{"compound": "the reaction MoO2Br2* → MoO2Br* + Br* on Mo(110) precovered with 14.3 Zn per nm²", "system": "1.12 nm² cell", "method": "r2SCAN+rVV10//rev-vdW-DF2", "remark": "the same calculation in rev-vdW-DF2 missed its lab check on clean surfaces' barriers; the barrier may be far too high, as the path may not begin at the reactant's lowest pose; DFT didn't follow the whole path; it binds differently on the clean surface", "transition-state destabilisation relative to the clean surface, both energies referenced to the gas (positive = less stable) [eV]": 4.41}
{"compound": "dissociation of adsorbed HF into adsorbed F and H on Ru(0001) with 3.9 preadsorbed CO per nm²", "system": "surface cell area 1.02 nm²", "method": "rev-vdW-DF2", "remark": "this method missed its lab check on clean surfaces' barriers; it binds differently on the clean surface", "transition-state destabilisation relative to the clean surface, both energies referenced to the gas (positive = less stable) [eV]": -0.01}
{"compound": "reaction Rh(C2H4)2(acac)* → Rh(C2H4)2* + acac* on Rh(211) precovered with 11.2 B per nm²", "system": "1.78 nm² cell, acac: acetylacetonate", "method": "r2SCAN+rVV10//rev-vdW-DF2", "remark": "the same calculation in rev-vdW-DF2 missed its lab check on clean surfaces' barriers; DFT didn't follow the whole path; the slab's lower magnetic state isn't used; it binds differently on the clean surface", "transition-state destabilisation relative to the clean surface, both energies referenced to the gas (positive = less stable) [eV]": 0.19}
{"compound": "the reaction H2* → 2 H* on Ir(111) precovered with 1.9 CH2CHCH2 per nm²", "system": "1.03 nm² cell", "method": "RPBE//rev-vdW-DF2", "remark": "the saddle is mainly another motion than the bond's breaking; the clean surface's value is doubtful", "transition-state destabilisation relative to the clean surface, both energies referenced to the gas (positive = less stable) [eV]": 0.11}
{"compound": "formation of 2 H* from H2* on the Si-terminated (112) facet of tetragonal MoSi2 initially covered by 9.7 H adatoms per nm²", "system": "surface cell area 1.24 nm²", "method": "optB88-vdW//rev-vdW-DF2", "remark": "the same calculation in rev-vdW-DF2 missed its lab check on clean surfaces' barriers; the barrier may be too high, as the path starts above the reactants' lowest state; the surface itself rearranges; the layer rearranges into a higher form than its reference, and a lower one may exist; DFT didn't follow the whole path; it binds differently on the clean surface", "transition-state destabilisation relative to the clean surface, both energies referenced to the gas (positive = less stable) [eV]": 0.57}